r2SCAN+rVV10 gives CoNb2S6 [#2] a phonon free energy at 50 K of 46 meV atom⁻¹, a phonon free energy at 100 K of 44 meV atom⁻¹, a phonon free energy at 200 K of 32 meV atom⁻¹, a phonon free energy at 298 K of 11 meV atom⁻¹, a phonon free energy at 600 K of -95 meV atom⁻¹ and a phonon free energy at 1000 K of -294 meV atom⁻¹. r2SCAN gives YRu2Si2 [I4/mmm] a Tc (μ* = 0.10) of 0.00 K and a Tc (μ* = 0.16) of 0.00 K. r2SCAN gives η-Al2NNiTi3 a mean vibrational wavenumber of the Ti sublattice of 248 cm-1, a mean vibrational wavenumber of the Ni sublattice of 200 cm-1, a mean vibrational wavenumber of the Al sublattice of 333 cm-1 and a mean vibrational wavenumber of the N sublattice of 495 cm-1. r2SCAN+rVV10 gives RbSb2 [#12] a mean vibrational wavenumber of the Rb sublattice of 63 cm-1 and a mean vibrational wavenumber of the Sb sublattice of 101 cm-1. r2SCAN+rVV10 predicts that Sr2Bi [I4/mmm] has an orientation-averaged linear CTE (100 K) of 17.0 ×10⁻⁶ K⁻¹, an orientation-averaged linear CTE (200 K) of 18.5 ×10⁻⁶ K⁻¹, an orientation-averaged linear CTE (300 K) of 18.8 ×10⁻⁶ K⁻¹, an orientation-averaged linear CTE (400 K) of 18.8 ×10⁻⁶ K⁻¹, an orientation-averaged linear CTE (500 K) of 18.9 ×10⁻⁶ K⁻¹ and an orientation-averaged linear CTE (700 K) of 18.9 ×10⁻⁶ K⁻¹. PBEsol+U predicts that NbO2 [#14] has a frequency of the strongest IR mode of 415 cm-1, an IIR of the strongest band of 818 km/mol, a total IR intensity of 3303 km/mol and a highest polar LO phonon frequency of 725 cm-1. r2SCAN+U gives Li2FeF5 [C2/c] (at 300 K) an ω at 50% κph accumulation (100 nm grains) of 73 cm-1 and an ω at 90% κph accumulation (100 nm grains) of 310 cm-1. r2SCAN predicts that Cd2MgO4Zn [#74] (remark: without LO-TO splitting) has a highest-frequency Γ mode without LO–TO splitting of 508 cm-1. HSE06+SOC gives As4BeGe2Zn [#82] an intrinsic Seebeck coefficient along the a axis at 600 K of -249 uV/K, an intrinsic Seebeck coefficient along the a axis at 900 K of -136 uV/K, an undoped thermopower at 600 K with ∇T along c of -46 uV/K and an undoped thermopower at 900 K with ∇T along c of 20 uV/K. r2SCAN and HSE06 gives Ca3LiO6Os [#167] a highest polar LO phonon frequency of 734 cm-1. r2SCAN+SOC gives holes in BiMg2O6Sc [#146] a S (600 K, doping 1e+18 cm⁻³) of 872 uV/K, a S (600 K, doping 1e+19 cm⁻³) of 673 uV/K, a S (600 K, doping 1e+20 cm⁻³) of 475 uV/K and a S (600 K, doping 1e+21 cm⁻³) of 279 uV/K. r2SCAN predicts that NbSb2 [C2/m] has a root-mean-square displacement of niobium atoms along a at 298 K of 0.059 Å, a Nb rms displacement from equilibrium along b, ⟨u_b²⟩^(1/2), at 298 K of 0.063 Å, an rms thermal displacement of Nb atoms parallel to c at 298 K of 0.059 Å, a root-mean-square displacement of antimony atoms along a at 298 K of 0.066 Å, a Sb rms displacement from equilibrium along b, ⟨u_b²⟩^(1/2), at 298 K of 0.073 Å and an rms thermal displacement of Sb atoms parallel to c at 298 K of 0.068 Å.